At the SevenNet-l3i5 (machine-learned potential) level, intermetallic Cu₂IrAl₃ (P4/mmm) shows a volume of 13.5 Å³ per atom.

At the r²SCAN level, CuPt-ordered Ga₂PAs (R3m) (at 1 GPa) shows a hole mass (harmonic mean over directions) of 0.180 m_e.

At the r²SCAN level, zirconium tantalum vanadium oxide (ZrTaV₂O₆) (R3) (remark: doubtful: the average over energy may be far from the value at the Fermi level itself, and can even change the other way) shows a density of states within about 0.2 eV of the Fermi level of 0.220 states/eV per atom.

At the HSE06 level, lead tin selenide (Pb₇SnSe₈) (Fm-3m) shows a computed band gap of 0.36 eV.

At the HSE06 level, Hg2CdSTe2 (I-4m2) shows a computed band gap of 0.53 eV.

At the r²SCAN level, GeGa₂S₄ (I-4m2) shows a density of 4.295 g/cm³, a mean distance to the nearest neighbour of 2.380 Å, a lattice constant a of 5.178 Å, a lattice constant c of 9.813 Å and a mean distance from the Ga site to its 6 nearest neighbours of 2.512 Å.

According to r²SCAN, intermetallic SrIn (Pm-3m) has a volume of 33.5 Å³ per atom.

At the HSE06 level, AuGeSb (F-43m) (+2% [110] uniaxial strain) shows a density of states within about 0.2 eV of the Fermi level of 0.194 states/eV per atom and a mean Fermi velocity of 9.039 10⁵ m/s.